Computed values

Crystal, Space group, Case, Method, Remark, Result
bare Cu₂O (111) substrate, -, "surface O atom (bonded to 3 Cu, and to Ga of the adsorbate; 0.3 Å below the adsorbate-free surface's top heavy atom) beside reacted GaMe3 (split into C2H6Ga (on O) and CH3O (with O from the slab, with no bond to the surface)), coverage 0.81 × 10¹⁴ cm⁻²", r2SCAN on r2SCAN+rVV10 geometries, "another termination may be more stable; the surface is metastable, as it has a lower form; includes a rearrangement of the slab; other products may be lower", "ground-state Bader charge of O -1.16 e; QTAIM charge of O in the presence of the core hole, including the hole's charge -0.77 e"
IrSi, Pnma, In on Ir's site, optB86b-vdW on r2SCAN geometries, not checked against measurements, "In impurity formation energy, referenced to bulk In and bulk Ir 1.72 eV"
amorphous In-Ga mixed oxide with a molar In-to-Ga ratio of 1:1, -, "O atom (bonded to 2 In and 1 Ga; 3.88 Å from the defect) at interstitial H (charge +1; as a hydroxyl; nearest metals In at 2.5 Å, Ga at 2.7 Å, In at 2.7 Å, In at 2.8 Å and Ga at 2.9 Å)", HSE06 on r2SCAN geometries, such values missed their lab check; a learned potential made the glass, C_Q (e²qQ/h) of ¹⁷O 4.60 MHz
bare TiN (100) substrate, -, "Al atom (in C4H10Al; bonded to 2 C, and to N and Ti of the surface) of the adsorbed product of the step AlEt3 → AlEt2* + Et*, coverage 0.86 × 10¹⁴ cm⁻²", RPBE ΔSCF on r2SCAN+rVV10 geometries, not checked against measurements; the product may have lower forms, "core-level Al 2p3/2 binding-energy shift (relative to Al bonded to 3 C in gaseous AlEt3, after adding the adsorbate-free surface's work function) -3.73 eV"
an N dangling bond (backed by two Si and one Ga) with added H near the interface of Si3N4 on the polar faces of GaN, -, "1.3 Å into the amorphous Si3N4 from interface 1, the Ga face, (0001), of GaN against Si3N4", DFT-HSE06, one site in one model; a lower structure may be missing; a form with H as a separate proton is probably lower; not checked against measurements, binding energy relative to an isolated H atom (positive if bound) with the Fermi level at the valence band maximum of GaN 3.51 eV
amorphous In-Ga-Zn oxide (In:Ga:Zn = 1:2:1), -, "O atom (bonded to 1 In, 2 Ga and 1 Zn; 3.35 Å from the defect) at an O vacancy holding two H (charge +2; as one H on metal and a hydroxyl; the missing O was bonded to 2 In, 1 Ga and 1 Zn; nearest metals Zn at 2.0 Å, In at 2.2 Å, In at 2.3 Å, Ga at 2.5 Å and In at 3.4 Å)", LAK on r2SCAN geometries, such values missed their lab check; a learned potential made the glass, C_Q (e²qQ/h) of ¹⁷O -1.97 MHz
Si₀.₅Ge₀.₅(100)-2×1 with one H saturating the dangling bond of each dimer atom, -, "etch step F2(g) → F (on a further Ge and a further Si) + F (on the site's own Si), with the surface's Ge-Si parted (the first reaction of F2 near the Si-Ge dimer bond of (*GeH)(*Si)2SiH), at a site with one Si that starts bonded to H at 1.49, Si at 2.35, Si at 2.36 and Ge at 2.46 Å, 1.22 nm² cell", RPBE//r2SCAN+rVV10, not checked against measurements; one random arrangement of the alloy, reaction energy ΔE_r (product relative to isolated reactants) -5.14 eV
the reaction Si2H6* → SiH3SiH2* + H* on Si-terminated NiSi2(111) precovered with 7.8 CO per nm², -, 1.15 nm² cell, RPBE//rev-vdW-DF2, "the layer has a lower arrangement that the search missed; the surface itself rearranges; counts from the reactant's rearranged layer; the top may be too high, as its layer is in a higher form than the reactant's; the layer is metastable; only an estimate, as no saddle converged", "transition-state destabilization relative to the clean surface, both energies referenced to the gas (positive = less stable) 0.28 eV"
Si-Ge bond breaking by HF₂⁻(aq) in SiGe modeled as a SiH₂(GeH₃)-GeH₃ cluster, -, "2 added explicit waters, c(etchant) = 1 mol/L, along the associative path", PBE0-D3(BJ)/SMD//B3LYP-D4, this method missed its lab check, "relative Gibbs energy of the pre-reactive complex (25 °C, separated reactants as zero) 29.1 kJ mol⁻¹; relative Gibbs energy of TS1 (Si-F formation, 25 °C, separated reactants taken as zero) 63.4 kJ mol⁻¹; ΔG(INT1, adduct) at 25 °C relative to separated reactants 57.6 kJ mol⁻¹; G_rel of intermediate 2 after bond scission and attachment of a new group to the center (25 °C, reference: separated reactants) 89.0 kJ mol⁻¹; Gibbs free energy of the third transition state (Si–F bond formation with 2 H transfers) relative to the separated reactants at 25 °C 93.2 kJ mol⁻¹; G_rel of the product complex (25 °C, reference: infinitely separated reactants) -29.4 kJ mol⁻¹"
interstitial O near the interface of Al2O3 on cation-terminated In0.5Ga0.5As(001), -, "0.7 Å into the In0.5Ga0.5As from interface 2, the lower cation-terminated (001) face of In0.5Ga0.5As against Al2O3, bonded to 1 As + 1 In at charge +2, bonded to 1 Al + 1 Ga + 1 In at charge -2", HISS, one site in one model; shallow levels aren't counted; includes a wider rearrangement of the stack; the defect moves or rebonds away from this site; a charge may be bound only by the small cell; its depth differs with its charge, "q(E_F = E_VBM), In₀.₅Ga₀.₅As 0.00 e; stable charge state for the Fermi level at the In₀.₅Ga₀.₅As conduction band minimum -2 e"
hydroxylated monoclinic ZrO₂(1̄11) surface (4.5 bridging OH/nm²), -, "Cl atom (bonded to Si; accepting an H bond from O) of intact adsorbed SiCl4, coverage 0.75 × 10¹⁴ cm⁻²", PBEsol ΔSCF on r2SCAN+rVV10 geometries, "its lab check passed, but had no case like this; partly dissociated, with a bond stretched by over 18%; a bond of the surface opens", "Cl 2p3/2 binding energy (referenced to the vacuum level of the adsorbate-free surface, calibrated to one measured line) 203.36 eV"
splitting of surface-bound MoO₂Br₂ into adsorbed MoO₂Br and one bromine adatom on the silicon-terminated (110) face of Mo₃Si precovered with 14.8 hydrogen atoms per square nanometer, -, A = 1.35 nm², r2SCAN+rVV10//rev-vdW-DF2, "the same calculation in rev-vdW-DF2 missed its lab check on clean surfaces' barriers; the barrier may be too high, as the path starts above the reactants' lowest state; the layer rearranges into a higher form than its reference, and a lower one may exist", "transition-state level on the energy profile, with the gas-phase reactant as zero -2.26 eV; transition-state destabilization relative to the clean surface, both energies referenced to the gas (positive = less stable) 0.79 eV"
a single Co adatom on two layers of pseudomorphic Ni on Cu(100), -, -, RPBE, not checked against measurements; the added element's arrangement is assumed, lowest hopping diffusion barrier 0.742 eV; exchange diffusion barrier with a surface atom 0.610 eV
Si3Ge (P-4m2) with Sb on 0.521% of the Si sites (1.9×10²⁰ cm⁻³), -, "ordered alloy, periodic array of neutral dopants, site beside 2 Si and 2 Ge, at the undoped r2SCAN lattice, site symmetry mm2, no spin-orbit coupling", TASK on r2SCAN geometries, "the same calculation in HSE06 missed its lab check; another form is close in energy, and other methods may prefer it; the sampled k-points may miss some valleys", Fermi level position with respect to the valence band edge (E_F − E_v) 1.003 eV; conduction-electron optical mass m_opt 0.448 m_e; Drude plasma frequency 0.762 eV
gaseous IrO, -, name: iridium monoxide, G0W0@ωB97X-D3(BJ)//ωB97X-D3(BJ), not checked against measurements; a ground state's spin is unsure, "vertical ionization energy from occupied level 1 (counted from the HOMO, degenerate levels as one) 8.6 eV; vertical ionization energy from occupied level 2 (counted from the HOMO, degenerate levels as one) 9.3 eV; vertical ionization energy from occupied level 3 (counted from the HOMO, degenerate levels as one) 9.5 eV; vertical ionization energy from occupied level 4 (counted from the HOMO, degenerate levels as one) 10.1 eV; vertical ionization energy from occupied level 5 (counted from the HOMO, degenerate levels as one) 12.4 eV; vertical ionization energy from occupied level 6 (counted from the HOMO, degenerate levels as one) 13.7 eV"
oxygen-doped P6₃mc InN with 2.78% substitution on the nitrogen sublattice (8.9×10²⁰ dopant atoms/cm³), -, "non-SOC calculation, ordered array of neutral impurities, host at its undoped r2SCAN lattice constants", LAK on r2SCAN geometries, the same calculation in HSE06 missed its lab check, calculated change in E_g on adding as many electrons to the undoped host in jellium -0.018 eV; absorption-edge blueshift for the pristine host with as many added electrons and a uniform compensating background 1.662 eV; optical effective mass m*_opt of the dopant-free host with as many extra electrons and a uniform neutralizing background 0.413 m_e; unscreened free-carrier plasma energy of the undoped crystal with as many electrons and a uniform neutralising background 1.72 eV
beta-Si₃N₄ (0001) (clean surface), -, "Ta atom (in C10H29N5Ta; bonded to 5 N, and to N of the surface) of reacted Ta(NMe2)5 (split into C8H23N4Ta (on N and Si), H (on N) and C2H6N (on Si)), coverage 0.67 × 10¹⁴ cm⁻²", HSE06 ΔSCF on r2SCAN+rVV10 geometries, "not checked against measurements; the surface is metastable, as it has a lower form; other products may be lower; less sure for a transition metal in a compound", Ta 4f7/2 core-level binding-energy shift relative to Ta with 5 N neighbours in gaseous PDMAT 2.05 eV
theta-alumina, "C2/m, #12", "O-site N neighboring an Al vacancy defect, charge +1, spin 1/2, on the Al site with 4 O at a mean 1.77 Å and the O site with 3 Al at a mean 1.83 Å, about C1 symmetry, nucleus: Al with 6 O at 1.85 to 2.00 Å, part of the defect, 2.73 Å from the atom with the most spin", r2SCAN on HSE06 geometries, -, aluminum-27 nuclear quadrupole coupling eQV_zz/h 6.05 MHz; site spin magnetisation (Voronoi-cell integration) 0.000 electrons
amorphous In-Ga mixed oxide with a molar In-to-Ga ratio of 2:1, -, "O atom (bonded to 4 In; 3.67 Å from the defect) at interstitial H (charge -1; as a hydroxyl; nearest metals Ga at 2.5 Å, In at 2.5 Å, In at 2.9 Å, In at 2.9 Å and Ga at 2.9 Å)", HSE06 on r2SCAN geometries, "such values missed their lab check; a learned potential made the glass; metals trap two of the electrons, and in HSE06 such forms are almost never as stable as charge +1; includes a lasting rearrangement of the glass", C_Q (e²qQ/h) of ¹⁷O 2.38 MHz
amorphous In-Ga mixed oxide with a molar In-to-Ga ratio of 1:2, -, "O atom (bonded to 2 In and 2 Ga at 1.93 to 2.32 Å) (the higher in coupling of 2 such), undefected host, quenched structure no. 4", r2SCAN with semicore states, such values missed their lab check; a learned potential made the glass, C_Q (e²qQ/h) of ¹⁷O 2.45 MHz
cubic magnesium oxide (MgO), "Fm3̄m, #225", "O-site N, spin-polarized, total moment 1 μB at charge state 0 and 0 μB at charge state -1", DFT-HSE06, "the carrier changes its orbital on the way; such barriers missed their lab check, and real ones can be far lower", "classical electron-capture energy barrier from the crossing of the configuration-coordinate curves, initial charge 0 1.51 eV; Marcus electron-capture barrier, q = 0 1.55 eV; Marcus activation energy for hole capture by the defect in charge state -1 0.26 eV"
single Pt adatom on a pseudomorphic Cu monolayer on Pt(111), -, -, transition-state theory on r2SCAN+rVV10, "not checked against measurements; the program warned about an electronic state; the added element's arrangement is assumed; the prefactor is assumed, and may be tenfold off", exchange frequency per pathway with a surface atom at 25 °C 2.6e+08 s⁻¹; exchange frequency per pathway with a surface atom at 100 °C 2.5e+09 s⁻¹; exchange frequency per pathway with a surface atom at 250 °C 3.5e+10 s⁻¹; exchange frequency per pathway with a surface atom at 400 °C 1.6e+11 s⁻¹
AlCl on Rh(100), -, A = 1.16 nm², r2SCAN+rVV10//rev-vdW-DF2, not checked against measurements; the surface itself rearranges, "average chemisorption or physisorption energy per adsorbate at 12.9 per nm², negative if bound -3.68 eV"
Si–Ge bond cleavage in SiH(GeH₃)₂-GeH₃ (a cluster model of SiGe) by HF together with H₃O⁺ in aqueous solution, -, "3 additional explicit water molecules, 1 M preassociated etchant, direct pathway without adduct formation", ωB97M-V/SMD//B3LYP-D4, this method missed its lab check, "E_elec(RC) rel. to isolated reactants -26.2 kJ mol⁻¹; electronic energy of the transition state in which Si-F forms, Si-Ge breaks and 3 H are transferred, measured from the separated reactants 70.0 kJ mol⁻¹; electronic energy of the product complex relative to the isolated reactants -81.7 kJ mol⁻¹"